When an O atom (in a molecule with no bond to the surface; bonded to C; accepting 2 H bonds from O) of intact adsorbed hexafluoroacetylacetone (enol) on low-cristobalite SiO₂ (101) facet terminated by single silanols at 4.9/nm² (adsorbate coverage of 0.61 per nm²) is calculated with HSE06 ΔSCF on r²SCAN+rVV10 geometries (remark: its lab check passed, but had no case like this), the O 1s XPS peak position on a binding-energy scale zeroed at the adsorbate-free surface's vacuum level and calibrated with one measured line is 538.93 eV and the oxygen 1s core-electron binding energy shift (ΔCEBE) from the same level in the substrate is 0.98 eV.
When a surface O atom (bonded to 2 Al, and to Hf of the adsorbate; accepting an H bond from O; 0.1 Å above the adsorbate-free surface's top heavy atom; one of 2 alike) beside the adsorbed product of the step O-H* + O-Hf(OH)3* → (O)2Hf(OH)2* + H2O (earlier: HfCl4 binds at O-H and loses Cl as HCl, then H2O replaces the grafted group's Cl with OH, releasing HCl (three times)) on hydroxylated (0001) surface of α-Al₂O₃ with a bridging OH density of 15.3 nm⁻² (adsorbate coverage of 0.73 per nm²) is calculated with r²SCAN ΔSCF on r²SCAN+rVV10 geometries (remark: its lab check passed, but had no case like this; the product may have lower forms), the O 1s XPS peak position on a binding-energy scale zeroed at the adsorbate-free surface's vacuum level and calibrated with one measured line is 534.03 eV, the oxygen 1s core-electron binding energy shift (ΔCEBE) from the same level in the substrate is -0.21 eV, the initial-state O 1s chemical shift referenced to the substrate signal is -0.12 eV and the O 1s core-level shift from the substrate line (final-state part only) is -0.09 eV.
When a surface O atom (bonded to 2 Hf, and to Hf of the adsorbate; 0.9 Å below the adsorbate-free surface's top heavy atom) beside reacted HfCp(NMe2)3 (split into C9H17HfN2 (on O) and C2H7N (with H from the slab, with no bond to the surface)) on a-HfO₂ (6.7 OH/nm²) (adsorbate coverage of 0.84 per nm²) is calculated with r²SCAN ΔSCF on r²SCAN+rVV10 geometries (remark: its lab check passed, but had no case like this; one small patch, and a learned potential made the glass; other products may be lower), the O 1s XPS peak position on a binding-energy scale zeroed at the adsorbate-free surface's vacuum level and calibrated with one measured line is 534.28 eV, the oxygen 1s core-electron binding energy shift (ΔCEBE) from the same level in the substrate is -0.07 eV, the initial-state O 1s chemical shift referenced to the substrate signal is -0.09 eV and the O 1s core-level shift from the substrate line (final-state part only) is 0.02 eV.